Calculated properties

amorphous multicomponent oxide with In, Ga and Zn cations in a mole ratio of 3:1:2, O atom (bonded to 3 In and 1 Zn at 1.96 to 2.31 Å), quenched, defect-free, sample ID 6
functional: LAK on r²SCAN geometries
remark: such values missed their lab check; a learned potential made the glass
¹⁷O quadrupole coupling constant (C_Q): 2.21 MHz

a-InGaZnO4 at a low density of 5.24 g/cm³, O atom (bonded to 1 In and 2 Ga; 2.61 Å from the defect) at an O vacancy holding one H (charge -1; as H on metal; the missing O was bonded to 1 In, 2 Ga and 1 Zn; nearest metals Zn at 1.6 Å, In at 2.0 Å, Ga at 2.3 Å, In at 3.2 Å and Ga at 3.4 Å)
functional: DFT (r2SCAN)
remark: such values missed their lab check; a learned potential made the glass; it may ionize in a larger cell; metals trap two of the electrons, and in HSE06 such forms are almost never as stable as charge +1; the sign means little, as η is near 1
¹⁷O quadrupole coupling constant (C_Q): 4.75 MHz
asymmetry parameter η of the electric field gradient tensor: 0.95

amorphous Ga-Zn-O with Ga:Zn = 1:5, O atom (bonded to 4 Zn; 3.57 Å from the defect) (the higher in coupling of 2 such) at an O vacancy holding one H (charge -1; as H on metal; the missing O was bonded to 4 Zn; nearest metals Zn at 1.4 Å, Zn at 1.6 Å, Zn at 1.8 Å, Zn at 2.2 Å and Zn at 3.6 Å)
functional: DFT (r2SCAN)
remark: such values missed their lab check; a learned potential made the glass; metals trap two of the electrons, and in HSE06 such forms are almost never as stable as charge +1
¹⁷O quadrupole coupling constant (C_Q): 3.39 MHz
asymmetry parameter η of the electric field gradient tensor: 0.43

a-In2O3, O atom (bonded to 4 In; 2.75 Å from the defect) at an O vacancy (charge 0; the missing O was bonded to 4 In; nearest metals In at 1.8 Å, In at 2.2 Å, In at 2.9 Å, In at 3.0 Å and In at 3.1 Å)
functional: HSE06 on r²SCAN geometries
remark: such values missed their lab check; a learned potential made the glass; it may ionize in a larger cell; includes a lasting rearrangement of the glass
¹⁷O quadrupole coupling constant (C_Q): -1.76 MHz

amorphous multicomponent oxide with In, Ga and Zn cations in a mole ratio of 5:1:3, O atom (bonded to 2 In and 2 Zn; 3.59 Å from the defect) (the lower in coupling of 2 such) at interstitial H (charge +1; as a hydroxyl; nearest metals Zn at 2.6 Å, In at 2.8 Å, Zn at 2.8 Å, In at 2.9 Å and Ga at 3.0 Å)
functional: DFT (r2SCAN)
remark: such values missed their lab check; a learned potential made the glass; includes a lasting rearrangement of the glass; the sign means little, as η is near 1
¹⁷O quadrupole coupling constant (C_Q): -1.63 MHz
asymmetry parameter η of the electric field gradient tensor: 0.92

amorphous multicomponent oxide with In, Ga and Zn cations in a mole ratio of 10:1:1, O atom (bonded to 4 In; 3.11 Å from the defect) at an O vacancy holding two H (charge 0; as two H on metals; the missing O was bonded to 4 In; nearest metals In at 2.1 Å, In at 2.2 Å, In at 2.3 Å, In at 2.3 Å and In at 3.4 Å)
functional: DFT (r2SCAN)
remark: such values missed their lab check; a learned potential made the glass
¹⁷O quadrupole coupling constant (C_Q): 1.84 MHz
asymmetry parameter η of the electric field gradient tensor: 0.85

amorphous In-Ga-O with In:Ga = 1:1, O atom (bonded to 1 In and 2 Ga; 3.97 Å from the defect) at interstitial H (charge -1; as a hydroxyl; nearest metals In at 2.7 Å, In at 2.7 Å, Ga at 2.9 Å, In at 3.0 Å and In at 3.0 Å)
functional: DFT (r2SCAN)
remark: such values missed their lab check; a learned potential made the glass; metals trap two of the electrons, and in HSE06 such forms are almost never as stable as charge +1
¹⁷O quadrupole coupling constant (C_Q): 6.26 MHz
asymmetry parameter η of the electric field gradient tensor: 0.34

amorphous multicomponent oxide with In, Ga and Zn cations in a mole ratio of 4:2:3, O atom (bonded to 1 In and 3 Zn; 3.00 Å from the defect) at interstitial H (charge +1; as a hydroxyl; nearest metals Zn at 2.2 Å, Zn at 2.6 Å, In at 2.6 Å, In at 2.7 Å and In at 2.8 Å)
functional: DFT (r2SCAN)
remark: such values missed their lab check; a learned potential made the glass
¹⁷O quadrupole coupling constant (C_Q): 2.32 MHz
asymmetry parameter η of the electric field gradient tensor: 0.76

amorphous Ga-Zn-O with Ga:Zn = 1:2, O atom (bonded to 1 Ga and 2 Zn at 1.82 to 1.92 Å), quenched, defect-free, sample ID 2
functional: LAK on r²SCAN geometries
remark: such values missed their lab check; a learned potential made the glass; the sign means little, as η is near 1
¹⁷O quadrupole coupling constant (C_Q): 5.25 MHz

amorphous In-Ga-O with In:Ga = 1:5, O atom (bonded to 3 Ga; 3.99 Å from the defect) at an O vacancy holding one H (charge +1; as H on metal; the missing O was bonded to 1 In and 2 Ga; nearest metals Ga at 1.8 Å, In at 2.2 Å, Ga at 2.3 Å, Ga at 3.4 Å and Ga at 3.7 Å)
functional: HSE06 on r²SCAN geometries
remark: such values missed their lab check; a learned potential made the glass
¹⁷O quadrupole coupling constant (C_Q): 5.81 MHz

amorphous multicomponent oxide with In, Ga and Zn cations in a mole ratio of 3:2:1, O atom (bonded to 2 In and 1 Ga at 1.91 to 2.11 Å), quenched, defect-free, sample ID 1
functional: HSE06 on r²SCAN geometries
remark: such values missed their lab check; a learned potential made the glass
¹⁷O quadrupole coupling constant (C_Q): 6.32 MHz

amorphous multicomponent oxide with In, Ga and Zn cations in a mole ratio of 3:1:1, O atom (bonded to 1 In, 1 Ga and 2 Zn; 3.67 Å from the defect) at an O vacancy holding one H (charge -1; as H on metal; the missing O was bonded to 2 In and 2 Zn; nearest metals Ga at 1.6 Å, In at 1.6 Å, Zn at 2.1 Å, Ga at 3.2 Å and Zn at 3.4 Å)
functional: LAK on r²SCAN geometries
remark: such values missed their lab check; a learned potential made the glass; it may ionize in a larger cell; metals trap two of the electrons, and in HSE06 such forms are almost never as stable as charge +1
¹⁷O quadrupole coupling constant (C_Q): -2.41 MHz